Calculated properties

formula & space group & system & method & remark & result \\
\hline
amorphous 1:3:2 indium-gallium-zinc oxide & - & Zn atom (bonded to 5 O; 3.40 Å from the defect) at interstitial H (charge -1; as H on metal; nearest metals Ga at 1.8 Å, In at 2.1 Å, Ga at 2.5 Å, Zn at 2.6 Å and Ga at 2.6 Å) & HSE06 on r²SCAN geometries & such values missed their lab check; a learned potential made the glass; usually not the lowest form at this charge & ⁶⁷Zn quadrupole coupling constant (C_Q) 24.1 MHz \\
first-order saddle point on the gas-phase protolysis pathway from PtF$_{6}$ + CH$_{3}$CH$_{2}$OH to Pt(CH$_{3}$CH$_{2}$O)F$_{5}$ + HF & - & triplet path, step 2 of 2 & ωB97X-D3(BJ) & - & H–F separation for the bond created by the reaction 0.95 angstrom; H–F Mayer BO (bond made in the reaction) 0.89 \\
bond-breaking step that turns adsorbed SiClF$_{2}$ into adsorbed SiClF plus fluorine adatom on Si/Ti-terminated Ti$_{5}$Si$_{3}$(0001) & - & - & rev-vdW-DF2 & this method missed its lab check; the program warned about an electronic state; no saddle was found on the path & proposed-path barrier height above the adsorbed initial state 0.49 eV \\
H-terminated InN(0001) apart from the reaction site & - & reaction H2(g) + Cl* → H* + HCl(g) (exchange with a surface group; the molecule's H atom bonds to the surface group's Cl atom, and the rest of the molecule stays on the surface) at a surface In atom, H on three top atoms in four, a neighbouring In bears H, 1.30 nm² cell & ωB97M-V//r²SCAN+rVV10 & not checked against measurements & adsorption energy before reaction (negative if bound) -0.23 eV; E$_{rxn}$ (separated products vs. separated reactants) 1.33 eV \\
Ge (germanium) & Fd-3m & ordered alloy with Be substituting for 1 of 16 Ge atoms, neutral Ge15Be cell of symmetry R3m, in tension along [111], other stresses relaxed & RPBE & - & tensile stress (true) at 1% extension 1.08 GPa; tensile stress (true) at 2.5% extension 2.44 GPa; tensile stress (true) at 5% extension 4.56 GPa; tensile stress (true) at 7.5% extension 6.53 GPa; tensile stress (true) at 10% extension 8.21 GPa; tensile stress (true) at 12.5% extension 9.74 GPa \\
the reaction RuCl(CO)2* → RuCl(CO)* + CO* on Al/Ru-terminated RuAl(110) & - & - & r²SCAN+rVV10//rev-vdW-DF2 & the same calculation in rev-vdW-DF2 missed its lab check; the slab's lower magnetic state isn't used & forward barrier E$_{a}$,fwd, referenced to the adsorbed reactant 0.14 eV \\
supported Mn_5 cluster on a single layer of MoSe$_{2}$ & - & unreacted with the surface & rev-vdW-DF2 & the same calculation in r2SCAN+rVV10 missed its lab check; rests on an intact structure that is metastable against reacting with the surface; the program warned about an electronic state; its magnetic state differs between methods & energy change on going from the flat-lying to the heaped or upright form -0.96 eV \\
(2×1) Si$_{0.5}$Ge$_{0.5}$(100) with one chlorine atom chemisorbed on each atom of the surface dimers & - & etch step (*Si)GeCl3 → *SiCl + GeCl2(g) (GeCl2 leaving; once the site has reacted with 2 HCl), at the Ge that starts bonded to Cl at 2.15, Cl at 2.15, Cl at 2.15 and Si at 2.43 Å, whose 2.15 Å bond breaks, whose 2.43 Å bond breaks, 1.22 nm² cell & HSE06-D3(BJ)//r²SCAN+rVV10 & not checked against measurements; includes the strain of a crowded layer; may include the relief of strain in an etched pit; one random arrangement of the alloy & E(adsorbed products) − E(reactants), before desorption -0.15 eV \\